Calculated properties

Ga$_6$MoSc (Cmmm) by DFT-r2SCAN => modulus of rigidity 85 GPa, E-modulus 205 GPa
Bi$_3$K$_4$SbO$_{12}$ (2-1-13) surface (R3) by DFT-r2SCAN => specific surface energy 0.8 J/m2
C$_4$N$_4$S$_3$ (010) surface (Pbcn) by r²SCAN+rVV10 => specific surface energy 0.2 J/m2
In$_2$NaCsO$_4$ (R-3m) by r²SCANh => magnetic moment per atom 0.0 μB/atom
Ti$_2$ZrPb$_3$O$_9$ (100) surface (Pmm2) by DFT-r2SCAN => specific surface energy 0.8 J/m2
CdBi$_8$Sr$_3$O$_{24}$ (P-31m) by r²SCAN+rVV10 => theoretical density 7.33 g cm⁻³, decomposition energy (negative if stable) 42 meV atom⁻¹, E$_{coh}$ 4.08 eV/atom
Nb$_2$N$_3$ (Ia-3) by DFT-r2SCAN (remark: the magnetic order is undecided) => maximum local moment m$_{max}$ 0.16 μ_B, saturation magnetization 0.07 T, abs(P(E$_F$)) 4 %
SnRb$_2$S$_3$ (Cmc2$_1$) by r²SCAN+rVV10 => average volume per atom 31 Å3/atom